| Compound | Symmetry | Case | Method | Remark | Result |
|---|---|---|---|---|---|
| BaCu4P2 | C2/m | As substituting for P, 1 in 10 | r2SCAN+SOC | - | DOS within ~0.4 eV of EF 0.343 states/eV per atom |
| Cu3Au-type Pt3In | - | Nb_In, 1 in 8 | WC | - | DOS within ~0.4 eV of EF 0.619 states/eV per atom |
| SnSi2Ge3 | P21 | neutral Sn-on-Si antisite (site 2 of 2), 24-atom cell | DFT-LDA | - | DOS within ~0.4 eV of EF 0.087 states/eV per atom |
| tetragonal CoCuSn4 | #123 | - | DFT (PBEsol) | - | DOS within ~0.4 eV of EF 0.463 states/eV per atom |
| tetragonal Ti2Ir | #139 | - | DFT (PBEsol) | - | DOS within ~0.4 eV of EF 0.538 states/eV per atom |
| monoclinic Mo15SiSb11 | #8 | - | DFT (PBEsol) | - | DOS within ~0.4 eV of EF 0.604 states/eV per atom |
| cubic AuCu4In | #216 | V_Cu^{×}, 24-atom cell | LDA (VWN) | - | DOS within ~0.4 eV of EF 0.335 states/eV per atom |
| monoclinic TlTe | #15 | Cd_Tl, 1 in 16 | r2SCAN meta-GGA | doubtful | DOS within ~0.4 eV of EF 0.175 states/eV per atom |
| rhombohedral Ti8C4N | #166 | Mn_Ti (4-fold site), 1 in 16 | r2SCAN meta-GGA | - | DOS within ~0.4 eV of EF 0.467 states/eV per atom; spin polarization P close to the Fermi level 4.94 %; total magnetization of the cell 3.146 μ_B; maximum site-projected spin moment 2.786 μ_B |
| tetragonal Pd9Cu2Bi | #123 | - | HSE06 hybrid DFT | - | DOS within ~0.4 eV of EF 0.514 states/eV per atom |
| V3PtRh4 | Amm2 | - | r2SCAN meta-GGA | - | DOS within ~0.4 eV of EF 0.983 states/eV per atom; excess enthalpy over a mechanical mixture of Amm2 V3Rh5 and Amm2 V3Pt5 0.835 meV per atom |
| orthorhombic La2PdAs | #63 | - | SOGGA | - | DOS within ~0.4 eV of EF 0.598 states/eV per atom |
| TaMo3S6Se2 | P-6m2 | As substituting for S (site 3 of 3), 1 in 18 | r2SCAN+SOC | - | DOS within ~0.4 eV of EF 0.285 states/eV per atom |
| cubic Ir2AuTe4 | #227 | I_Te, 1 in 32 | r2SCAN meta-GGA | - | DOS within ~0.4 eV of EF 0.355 states/eV per atom |
| tetragonal VPd9Al2 | #123 | In_Pd (site 1 of 4), 1 in 36 | rMS-RPBEl | - | DOS within ~0.4 eV of EF 0.633 states/eV per atom; spin polarization P close to the Fermi level 19.72 %; total magnetization of the cell 4.556 μ_B; maximum site-projected spin moment 1.471 μ_B |
| TiSe | Cmme | - | rev-vdW-DF2 | doubtful: it relaxed to a cell whose proportions differ from the given one's by over 8% | DOS within ~0.4 eV of EF 0.714 states/eV per atom |
| TiNiGe | P-62m | Zn substituting for Ni, 16.7% Zn | HSE06 hybrid DFT | doubtful: the average over energy may be far from the value at the Fermi level itself, and can even change the other way | DOS within ~0.4 eV of EF 0.384 states/eV per atom |
| tetragonal SrNiGe3 | #107 | V_Ge^{×} (6-fold site), 25-atom cell | DFT (PBEsol) | - | DOS within ~0.4 eV of EF 0.388 states/eV per atom |
| cubic Fe5Rh3 | #229 | - | TM | - | DOS within ~0.4 eV of EF 0.680 states/eV per atom; spin polarization P close to the Fermi level -57.78 %; maximum site-projected spin moment 3.065 μ_B |
| hexagonal Ti3Se4 | #176 | Mo_Ti, 1 in 12 | HISS | doubtful: the average over energy may be far from the value at the Fermi level itself, and can even change the other way | DOS within ~0.4 eV of EF 0.337 states/eV per atom |
| rhombohedral Nb4MoS10 | #160 | - | vdW-DF3-opt1 | - | DOS within ~0.4 eV of EF 0.588 states/eV per atom |
| tetragonal ScCu4ZnAl2 | #123 | - | LDA (VWN) | - | DOS within ~0.4 eV of EF 0.391 states/eV per atom |
| orthorhombic Ta2NbMoSe8 | #44 | P_Se (site 4 of 4), 1 in 16 | DFT-LDA | doubtful: the cells may differ in a second way, such as a distortion that only some of them made, so their differences needn't come from the stated change | DOS within ~0.4 eV of EF 0.571 states/eV per atom |
| monoclinic Pd3PtNi6 | #6 | - | DFT (PBEsol) | - | DOS within ~0.4 eV of EF 1.492 states/eV per atom; spin polarization P close to the Fermi level -57.88 %; maximum site-projected spin moment 0.782 μ_B; excess enthalpy over a mechanical mixture of Pm Pt2Ni3 and Pm Pd2Ni3 4.566 meV per atom |
| GeSi12C3 | P1 | neutral Si vacancy (site 9 of 12), 32-atom cell | BEEF-vdW | - | DOS within ~0.4 eV of EF 0.174 states/eV per atom |
| monoclinic CuAl11 | #12 | - | r2SCAN meta-GGA | - | DOS within ~0.4 eV of EF 0.362 states/eV per atom |
| YSn | P21/m | - | HSE06 hybrid DFT | - | DOS within ~0.4 eV of EF 0.449 states/eV per atom; Hill shear modulus 38.46 GPa; Hill Young's modulus EH 97.46 GPa; Poisson's ratio from the Hill-averaged bulk and shear moduli 0.267; aggregate compressional wave velocity VP 4.383 km s⁻¹; transverse acoustic velocity vT in polycrystalline form 2.471 km s⁻¹ |
| A15 Mo3Si | Pm-3n | Pb substituting for Mo, 1 in 24 | SCAN | doubtful: the average over energy may be far from the value at the Fermi level itself, and can even change the other way | DOS within ~0.4 eV of EF 0.509 states/eV per atom |
| MgScCo4B4 | P4/mmm | Ag substituting for Mg, 1 in 4 | r2SCAN meta-GGA | - | DOS within ~0.4 eV of EF 0.346 states/eV per atom |
| tetragonal Ca2MgAu3Al4 | #115 | H_i^{×}, 30-atom cell | r2SCAN meta-GGA | - | DOS within ~0.4 eV of EF 0.435 states/eV per atom |
| tetragonal YPt6Ga | #123 | Li_Ga, 1 in 4 | r2SCAN+SOC | - | DOS within ~0.4 eV of EF 0.636 states/eV per atom |
| orthorhombic PtNi2B | #63 | - | r2SCAN meta-GGA | - | DOS within ~0.4 eV of EF 0.663 states/eV per atom |